Simulation summary

formula, symmetry, case, method, remark, me* [m_e]
orthorhombic KAu2PSe4, #23, -, MGGAC, -, 0.86
rhombohedral YGa3B4O12, #155, pressure: 16 GPa, GGA-PBEsol, -, 0.98
orthorhombic Cs2MgGe, #63, -, r²SCAN, -, 0.17
hexagonal K4Na2PBi, #187, -, mTASK, -, 0.32
monoclinic C6H8As2, #14, pressure: 8 GPa, HISS+SOC, -, 0.63
hexagonal CsSrCO3F, #187, (11-20) in-plane biaxial strain of -2%, GGA-PBEsol, -, 0.51
cubic tetrachlorosilane, #217, pressure: 1.5 GPa, LDA, -, 0.73
monoclinic C2H8IN, #12, pressure: 1.5 GPa, r²SCAN+D3(BJ), -, 0.79
P3Cl14Br, I4/m, -, GGA-PBEsol, -, 0.55
cubic methane, #217, pressure: 0.5 GPa, r²SCAN, -, 0.63
tetragonal NaBaAgHfS4, #112, -, r²SCAN, -, 0.87
tetragonal AGS, #115, -, GGA-PBEsol, -, 0.11
hexagonal sodium metaaluminate, #194, with the lattice vectors of AgAlO2, GGA-PBEsol, -, 0.36
Lu2Si2O7, C2/m, +2.25% shear strain between [001] and [010], r²SCAN, -, 0.48
tetragonal CaNbNO2, #140, -, GAM, doubtful, 0.33
monoclinic C8H6S2, #14, -, SCC-DFTB+LJ (tight binding), doubtful, 7.61